Formula	Case	Functional	Remark	Result
gas-phase reaction HfCpCl3 + SiF(OSiH3)3 → HfCl3F + Si(OSiH3)3(cyclo[CHCHCHCHCH])	second reactant: a molecular model of a fluoride; surface modeled: silica	ωB97X-D3(BJ)	-	ΔS‡ (298 K, 1 bar, singlet path, vs. separated reactants) -226.9 J/(mol K); zero-point energy correction to the activation enthalpy from separated reactants (singlet pathway) -0.7 kJ/mol
3C-SiC	Li_C, charge +3, Li relaxed off the site, like an interstitial beside a vacancy, no free-carrier scattering, 1e20 defects/cm³	PBEsol (partly with r2SCAN force constants) + T-matrix and Boltzmann transport	the same calculation in r2SCAN missed its lab check on dopants that give free carriers; the defect's scattering is probably a little low; may not be converged in the phonon mesh; from a small supercell, whose images affect the defect strongly	thermal conductivity (lattice part, 200 K) 280 W/mK; thermal conductivity (lattice part, 400 K) 149 W/mK; thermal conductivity (lattice part, 600 K) 106 W/mK
H-transfer step from adsorbed CH₃CHCH₂ to the Co(0001) surface, CH₃CHCH₂* → CH₃CCH₂* + H*	-	harmonic transition-state theory on RPBE//rev-vdW-DF2	-	log10 of the forward rate coefficient in s⁻¹ at 200 °C 7.2; log10 of the forward rate coefficient in s⁻¹ at 300 °C 8.2; log10 of the forward rate coefficient in s⁻¹ at 400 °C 9.0; common logarithm of the rate constant of the back reaction in s⁻¹ per site, at 300 °C and unit coverages 9.1; log10 of the reactive sticking coefficient at 300 °C -8.8
Sb in place of one Si atom 1.4 Å below the Si-terminated NiSi2(111) surface	-	r2SCAN+rVV10 on rescaled rev-vdW-DF2 geometries	the same calculation in rev-vdW-DF2 missed its lab check on pure metals; metastable, as the impurity lies lower away from the site	formation energy of substitutional Sb at the Si site relative to SbH₃(g) − 3/2 H₂(g) and Si(s) 0.73 eV; segregation energy E_seg with respect to the same type of site at a depth of 4.6 Å (negative if this site is favoured) -0.01 eV